SbTe (space group P-3m1) / HSE06+D3(BJ) / calculated gap between filled and empty levels 0.096 eV
SnThRb2S4 (space group P2/m), V_S^{×} (next to 1 Sn and 2 Th), 32-atom cell / r²SCAN+SOC / calculated gap between filled and empty levels 0.837 eV
In7GaAs5Sb3 (space group R3m), neutral As-on-In antisite (site 5 of 7), 48-atom cell / HSE12 / calculated gap between filled and empty levels 0.000 eV
Zn5Hg3S6Se2 (space group P3m1), V_Zn^{×} (site 4 of 5), 48-atom cell / DFT-LDA / calculated gap between filled and empty levels 0.000 eV
stannite SnCdCu2Te4, Zn_Cd, 1 in 4 / HSE06 hybrid DFT / calculated gap between filled and empty levels 0.632 eV
Al5InSb6 (space group Pm), Ti_Al (site 3 of 5), 1 in 10 / SOGGA11 / calculated gap between filled and empty levels 0.000 eV
CaCr2Se4 (space group P2/m), neutral Se vacancy (3-fold site), 28-atom cell / HSE06 hybrid DFT / calculated gap between filled and empty levels 0.683 eV / net spin moment of the cell 26 μB / largest spin moment on one atom 3.600 μB
SnAuAs (space group P1), Sn_As^{×}, 36-atom cell / HSE06 hybrid DFT / calculated gap between filled and empty levels 0.000 eV
InBi3Se6 (space group Cm), Ti_Bi (site 2 of 3), 1 in 9 / HSE06+D3(BJ) / calculated gap between filled and empty levels 0.896 eV / net spin moment of the cell 1 μB / largest spin moment on one atom 0.917 μB
Mo3S2SeTe3 (space group Cm), In_Mo (next to 1 S, 2 Se and 3 Te), 1 in 15 / rVV10 / calculated gap between filled and empty levels 0.117 eV
YZn3N3 (space group P63/mmc), Si substituting for N (6-fold site), 16.7% Si / HSE06 hybrid DFT / calculated gap between filled and empty levels 0.000 eV
Hg3SnSe4 (space group I-42m), In_Sn, 1 in 4 / r2SCAN meta-GGA / calculated gap between filled and empty levels 0.000 eV
In4Al3As2Sb5 (space group Cm), Mg substituting for In (site 3 of 4), 1 in 12 / DFT (PBEsol) / calculated gap between filled and empty levels 0.000 eV
Hg4SSe2Te (space group I-42m), Se_S^{×}, 32-atom cell / HSE06 hybrid DFT / calculated gap between filled and empty levels 0.016 eV
Ga7N3As4 (space group R3), neutral Ga vacancy (site 3 of 3), 42-atom cell / DFT-LDA / calculated gap between filled and empty levels 0.000 eV
In7As6Sb (space group P1), Te_As (site 5 of 6), 1 in 12 / mBEEF / calculated gap between filled and empty levels 0.000 eV
SnGe2N4 (space group Fd-3m), V_Ge^{×}, 28-atom cell / HSE06 hybrid DFT / calculated gap between filled and empty levels 0.000 eV / net spin moment of the cell 4 μB / largest spin moment on one atom 0.653 μB
zinc silicate phase II, Te_Zn, 1 in 8 / HSE06 hybrid DFT / calculated gap between filled and empty levels 2.614 eV
In6NP4As (space group P3m1), In_P^{×} (site 4 of 4), 36-atom cell / r²SCAN+D3(BJ)-ATM / calculated gap between filled and empty levels 0.000 eV
In6GaAs5Sb2 (space group Cm) / HSE06 hybrid DFT / calculated gap between filled and empty levels 0.094 eV
V2CaO5 (space group Pmmn), Fe_Ca, 1 in 4 / DFT (PBEsol) (remark: not the ground state; doubtful: the moment doesn't fit the electron count, so bands are partly filled on this k-mesh) / calculated gap between filled and empty levels 0.000 eV
CsBeBr3 (space group C2/m), Se substituting for Br (5-fold site), 1 in 24 / DD-RSH-CAM / calculated gap between filled and empty levels 3.927 eV / net spin moment of the cell 1 μB / largest spin moment on one atom 0.556 μB
V2CaO4 (space group I41/amd), Ti_V, 1 in 8 / r²SCAN+rVV10 / calculated gap between filled and empty levels 0.000 eV
stannite copper cadmium tin selenide (space group I-42m), Si_Se, 1 in 16 / HSE06 hybrid DFT / calculated gap between filled and empty levels 0.000 eV